crystal; space group; system; method; remark; result
CuAuSn; #166; -; DFT (PBEsol); -; "density ρ 11.21 g/cm^3; ⟨dNN⟩ 2.579 Å; lattice constant a 4.390 Å; lattice parameter c 20.19 Å; average distance from the Au site to its 10 nearest neighbors 2.848 Å"
MgSc₂S₄; #166; -; PET-OMat-S+D3(BJ) (machine-learned potential); -; "Hill-averaged shear modulus GH 5.45 GPa; polycrystalline Young's modulus (Hill) 15.53 GPa; stiffness matrix element C11 71.83 GPa; stiffness matrix element C12 41.39 GPa; stiffness matrix element C13 41.88 GPa; stiffness matrix element C33 33.41 GPa"
Y₄FeNi₃; #139; -; DFT (PBEsol); -; "stiffness matrix element C33 157.8 GPa; stiffness matrix element C44 36.00 GPa; ν_VRH 0.319; polycrystalline longitudinal elastic wave velocity vl 4.708 km/s; S-wave velocity of the polycrystalline material 2.426 km/s; ΘD (elastic) 307.1 K"
Cd2Pb2S2SeTe; Amm2; -; r2SCAN meta-GGA; -; mean atomic volume 31.7 Å3/atom
ordered Zr₂Te₂.₅S₀.₅; #12; (010)-plane biaxial strain: +3%, cell clamped out of plane; DFT (PBEsol); doubtful; density of states within about 0.2 eV of the Fermi energy 0.361 states/eV per atom
Ba₂Au₄CuGe₃; #115; -; PET-MAD-S 1.6 (machine-learned potential); -; "stiffness matrix element C44 34.42 GPa; ν_VRH 0.326; polycrystalline longitudinal elastic wave velocity vl 3.284 km/s; S-wave velocity of the polycrystalline material 1.669 km/s; ΘD (elastic) 198.2 K"
SrScNi₂Ga₂; #164; fixed SrScPt₂Ga₂ cell; r2SCAN+rVV10; doubtful: a control may not isolate what it is meant to, or may not be quite as described; density of states within about 0.2 eV of the Fermi energy 0.587 states/eV per atom
V₃Mo₁₃; #38; -; DFT (PBEsol); without LO-TO splitting; highest Γ-point phonon frequency 289 cm^-1
Au3Cu; I4/mmm; -; MACE-MPA-0 (machine-learned potential); -; bulk modulus 136 GPa
Sb₃GaS₄Te₂; #8; fixed In₃GaS₄Te₂ cell; DFT-LDA; -; theoretical band gap 0.00 eV
Sc₂SbPO₆; #160; -; HSE06 hybrid DFT; -; conduction-band effective mass 1.01 mₑ
LaNiO2; P4/mmm; at 15 GPa; HSE06 hybrid DFT; -; magnetic moment per atom 0.24 μB/atom